At the r²SCAN level, the F-S pair, with F off-centre on a vacant Ru site and S on the Ru site, in hexagonal ruthenium [P63/mmc] (cell with 96 lattice sites, actual separation 2.53 Å, nominal site separation 2.71 Å, no bridging host atom, F 3-fold coordinated to Ru) shows a shortest S-Ru interatomic distance of 2.28 Å and an off-center displacement of S of 0.62 Å.